Computed values

According to PBEsol on HSE06 geometries, a platinum interstitial in gallium arsenide (GaAs) (charge +1, spin 1/2, about C1 symmetry, nucleus: As with 4 Ga at 2.45 to 2.46 Å, 3.77 Å from the atom with the most spin) (remark: the isotropic part lacks core polarization; in a test radical the isotropic part was over 25% off the all-electron value) has an isotropic part of the ⁷⁵As hyperfine interaction of 19.2 MHz and an axial hyperfine interaction parameter b for ⁷⁵As (where A∥ = a + 2b) of 6.29 MHz.